Computed values

* rearranged form of amorphous HfO2 with F, then modified (O replaced by 2 F: 3.3 per nm²), recoil ejection of HfF5 from the surface, kick along the outward normal to the group HfF5 as a whole with ligands that it shared with its neighbours, which has 1 Hf-O, 1 Hf-F and 4 F-Hf bonds to the surface and whose Hf lies 2.21 Å below the highest atom, 1.19 nm² cell at 0 K, one trajectory after a recoil of 15.99 eV: r²SCAN molecular dynamics (remark: may be off, as the trajectory didn't conserve energy well; a learned potential made the glass) kinetic energy of the HfF₅ centre-of-mass motion normal to the surface after 15.97 fs 13.87 eV, kinetic energy of the HfF₅ centre-of-mass motion normal to the surface after 32.35 fs 11.22 eV, kinetic energy of the HfF₅ centre-of-mass motion normal to the surface after 53.14 fs 9.10 eV, kinetic energy of the HfF₅ centre-of-mass motion normal to the surface after 72.81 fs 7.80 eV, kinetic energy of the HfF₅ centre-of-mass motion normal to the surface after 93.38 fs 6.91 eV, kinetic energy of the HfF₅ centre-of-mass motion normal to the surface after 117.95 fs 6.22 eV